[r²SCAN+rVV10] trigonal Ba5Nb4O15(0001) on cubic Si(111): shortest interatomic distance across the interface = 3.16 Å
[r²SCAN+rVV10] hexagonal Mg(10-10) on orthorhombic Ag2GeO3(010): shortest interatomic distance across the interface = 1.91 Å, potential step due to the interface dipole = -1.26 eV
[r²SCAN+rVV10] Pnma NiSi(001) on P-4m2 HgCdTe2(001) [zincblende (100)], fit 2: shortest interatomic distance across the interface = 2.49 Å, potential step due to the interface dipole = 0.426 eV
[r²SCAN+rVV10] hexagonal Ti5Si3(10-10) on cubic Sc4C3(110): shortest interatomic distance across the interface = 2.02 Å
[r²SCAN+rVV10] cubic Au(110) on tetragonal MgSiAs2(101): shortest interatomic distance across the interface = 2.38 Å, potential step due to the interface dipole = 0.778 eV
[r²SCAN+rVV10] cubic Pd(100) on cubic Tl2PtCl6(100), fit 3: shortest interatomic distance across the interface = 2.41 Å, potential step due to the interface dipole = 0.323 eV
[r²SCAN+rVV10] cubic PrHg(110) on rhombohedral InGaZnO4(11-20): shortest interatomic distance across the interface = 2.27 Å, potential step due to the interface dipole = -0.663 eV
[r²SCAN+rVV10] cubic Pt(100) on cubic MgSe(100): shortest interatomic distance across the interface = 2.63 Å, potential step due to the interface dipole = 2.28 eV
[r²SCAN+rVV10] P42/mnm TaO2(100) on R-3c Al2O3(01-12), fit 2: shortest interatomic distance across the interface = 1.74 Å, potential step due to the interface dipole = 1.17 eV
[r²SCAN+rVV10] cubic Ni3Si(110) on cubic Mg2GeO4(110): shortest interatomic distance across the interface = 1.90 Å, potential step due to the interface dipole = -0.642 eV
[r²SCAN+rVV10] cubic HfIr3(100) on monoclinic Lu2Si2O7(110): shortest interatomic distance across the interface = 2.19 Å, potential step due to the interface dipole = 1.35 eV
[r²SCAN+rVV10] tetragonal YSi2(001) on orthorhombic BaGeO3(001), fit 2: shortest interatomic distance across the interface = 1.93 Å, potential step due to the interface dipole = 2.54 eV